diffusion of the interstitial O along the coincidence interface of tetragonal WSi2(110) with Ta-terminated WC-type TaN(0001), matched at 4:9 surface cells, rotated by 0.2°, TaN strained by 3.1% and 2.3% by PBEsol (remark: the same calculation in r2SCAN missed its lab check; an idealized interface) → segregation energy of the defect from the WSi₂ lattice interior (negative = trapped at the boundary) -4.07 eV